First-principles data

With ωB97M-V/C-PCM//B3LYP-D4, we obtain for the reaction Si(OH)F2-OSiH3 + CH3COOH (aq, Si-O cleavage, SiO2 cluster model) (associative alternative to the lowest reaction path identified, at 1 M etchant with 3 more explicit waters) (remark: this method missed its lab check) a Gibbs free energy barrier at 25 °C (largest rise from the reactants or any preceding minimum) of 86.8 kJ/mol. Calculations on the (V_C + N_C) complex in 4H-SiC (4H polytype, charge 0, spin 1/2, on the hexagonal site of C and the quasi-cubic site of C, about Cs symmetry, nucleus: N with 3 Si at 1.79 to 1.80 Å, part of the defect, 3.62 Å from the atom with the most spin) with hybrid DFT (HSE06) yield an a_iso(¹⁴N) of -2.42 MHz, a nitrogen-14 anisotropic hyperfine parameter (A∥ − a)/2 of -0.20 MHz, a quadrupolar coupling constant C_Q for nitrogen-14 of -1.88 MHz, an asymmetry of the EFG tensor of 0.08, a Voronoi spin population of the atom of -0.005 electrons and a PAW-sphere s spin population of the atom of -0.001 electrons. With r2SCAN+rVV10, we obtain for an M-phase (P21/c) ZrO2 (-111) film with 6 layers of metal ions and vacuum on both sides (bare, doped with 1 Ti for Zr per 44 Å² cell, dopants in the second cation layer) (remark: this method missed its lab check) a dopant segregation energy from the center of the film (negative when segregation is favored) of 0.004 eV per Ti. Calculations on the gas-phase ligand-exchange reaction Co(CH2CHCH2)(CO)3 + Al(CH3)2Cl → CoCl(CO)3 + Al(CH2CHCH2)(CH3)2 with collision-limit rate theory on PBE0-D3(BJ)//ωB97X-D3(BJ) (remark: not checked against measurements; no saddle was found, and the real rate may be far lower; needs a change of spin, so may be far slower) yield an upper-bound log10 k_inf (triplet pathway, T = 100 °C, k_inf in cm3 molecule-1 s-1) of -19.8, an upper-bound log10 k_inf (triplet pathway, T = 200 °C, k_inf in cm3 molecule-1 s-1) of -17.1, an upper-bound log10 k_inf (triplet pathway, T = 300 °C, k_inf in cm3 molecule-1 s-1) of -15.4 and an upper-bound log10 k_inf (triplet pathway, T = 400 °C, k_inf in cm3 molecule-1 s-1) of -14.1. With RPBE on rescaled r2SCAN geometries, we obtain for Cl trapped at a vacancy of Ni in NiSi [Pnma] (remark: not checked against measurements; the small cell strains the interstitial, raising its energy) a log₁₀ c_v for 50% Cl trapping at 100 °C (c_v in vacancies per host atom) of -24.5, a log₁₀ c_v for 50% Cl trapping at 400 °C (c_v in vacancies per host atom) of -13.7 and a log₁₀ c_v for 50% Cl trapping at 800 °C (c_v in vacancies per host atom) of -8.7. Calculations on a two-atom system of uncharged F and Sb in free space (lowest-energy electronic solution found, interaction potential in units of the bare nucleus–nucleus Coulomb energy) with scalar-relativistic r2SCAN (remark: not checked against measurements) yield a screening function at an interatomic distance of 0.2 Å of 0.255, a screening function at an interatomic distance of 0.25 Å of 0.196, a screening function at an interatomic distance of 0.3 Å of 0.155, a screening function at an interatomic distance of 0.35 Å of 0.126, a screening function at an interatomic distance of 0.4 Å of 0.104 and a screening function at an interatomic distance of 0.45 Å of 0.0849. Calculations on As substituting for N at the I2 intrinsic stacking fault on (0001) in GaN [No. 186] (in the q = 0 charge state) with DFT (r2SCAN) (remark: not checked against measurements) yield an E_seg at the site nearest the fault plane, negative for binding of -0.104 eV and a change in fault energy per 1% of sites, estimated for a dilute random solid solution of -2.6 mJ/m². Calculations on the gas-phase dissociative ionization e⁻ + Ta(NMe2) → Ta⁺ + NMe2 + 2 e⁻ with CCSD(T)//ωB97X-D3(BJ) (remark: not checked against measurements; an atom's spin-orbit lowering may be too small) yield a thermochemical onset at 0 K of 11.20 eV. Calculations on a two-atom system of uncharged Be and Cs in free space (lowest state found, referenced to the free atoms) with scalar-relativistic Hartree-Fock (remark: not checked against measurements) yield an interatomic potential energy U(r) at r = 0.4 Å of 913.6 eV, an interatomic potential energy U(r) at r = 0.45 Å of 686.9 eV, an interatomic potential energy U(r) at r = 0.5 Å of 525.4 eV, an interatomic potential energy U(r) at r = 0.6 Å of 316.3 eV, an interatomic potential energy U(r) at r = 0.7 Å of 198.1 eV and an interatomic potential energy U(r) at r = 0.8 Å of 130.6 eV. Calculations on the reaction Co(tmeda)Cl2* → CoCl2* + tmeda* on Co(0001) (tmeda: tetramethylethylenediamine) with harmonic transition-state theory on RPBE//rev-vdW-DF2 (remark: a bond is so stretched that an adsorbate may be little more than its pieces; a lower path, on which other bonds change too, may exist; the barrier may be far too high, as the path may not begin at the reactant's lowest pose; it probably has a faster way to split; only an estimate, as no saddle converged) yield a log10 of the forward rate constant in s⁻¹ at 200 °C of -10.3, a log10 of the forward rate constant in s⁻¹ at 300 °C of -6.4 and a log10 of the forward rate constant in s⁻¹ at 400 °C of -3.6. Calculations on oxygen vacancy (V_O) close to the interface between amorphous SiO2 and amorphous InGaZnO4 (1.2 Å deep in the a-InGaZnO4 layer measured from interface 2, bonded to 3 In) with DFT (r2SCAN) (remark: one site in one model; one charge is only metastable; the glass itself may hold the carrier; includes a wider rearrangement of the stack; not converged with the cell's size; a lower structure may be missing; the same calculation in HSE06 missed its lab check) yield a (+2/+1) charge transition level above the VBM of amorphous InGaZnO4 of 1.67 eV. With HSE06-D3(BJ)//r2SCAN+rVV10, we obtain for the reaction Hf(NMe2)4 → Hf(NMe2)3* + NMe2* (Hf(NMe2)4 = tetrakis(dimethylamido)hafnium) at a full inhibitor layer of ethanol (bound by EtOH + OH* → C2H5O* + H2O; 3.4 per nm²), less one molecule per cell, on native oxide of molybdenum, modeled as amorphous MoO3 with 4.1 OH per nm² (1.46 nm² supercell) (remark: not checked against measurements; from a constrained structure, not a true saddle; one patch of a glass that a learned potential made) a transition-state energy relative to the separated reactants of -1.49 eV and a TS energy on the inhibited surface relative to that on the uninhibited surface, each at its best site of -0.68 eV.